Mg3Zn2HgS6 [P3m1, #156] by vdW-DF (remark: doubtful: it includes the strain energy of another functional's geometry) -> E_f -1.2 eV per atom
WFe3 [Pm-3m, #221] by DFT-PBEsol -> E_f 0.0 eV per atom
PtBr2 [P21/c] by r2SCAN+SOC (remark: doubtful: it includes the strain energy of another functional's geometry) -> E_f -0.4 eV per atom; vs experiment: PtBr2 (phase not stated): formation enthalpy = -19.2 kcal/mol (298 K)
HfTaSi2C4 [P3m1, #156] by TPSS (remark: doubtful: it includes the strain energy of another functional's geometry) -> E_f -0.1 eV per atom
BaSnSeTe [Pmm2, #25] by DFT-r2SCAN -> E_f -1.2 eV per atom
HfZr3N4 [Pmmm] by PET-MAD-S 1.6 (machine-learned potential) -> E_f -2.0 eV per atom
Ba2Ag2Cd2S5 [C2/m] by SG4 -> E_f -1.0 eV per atom
Ti3Cu2Al [P4/mmm, #123] by DFT-PBEsol -> E_f -0.2 eV per atom
La2S2Te [Immm] by revTPSS (remark: doubtful: it includes the strain energy of another functional's geometry) -> E_f -2.0 eV per atom
AgLa2Zn3Al4 [P-4m2] by DFT-r2SCAN -> E_f -0.5 eV per atom
CdZr2N [R-3m, #166] by DFT-PBEsol -> E_f -1.1 eV per atom
Sr2LaFe2RuO9 [P-3m1, #164] by vdW-DF-C09 (remark: doubtful: it includes the strain energy of another functional's geometry) -> E_f -2.5 eV per atom
Hf4NiGa [I422, #97] by DFT-PBEsol -> E_f -0.4 eV per atom
BGa4P4Sb [R3m, #160] by DFT-HSE06 (remark: doubtful: it includes the strain energy of another functional's geometry) -> E_f -0.2 eV per atom
BaAu2SnTe4 [I222, #23] by MACE-MPA-0 (machine-learned potential) -> E_f -0.6 eV per atom
Ge3C [R3m, #160] by DFT-PBEsol -> E_f 0.6 eV per atom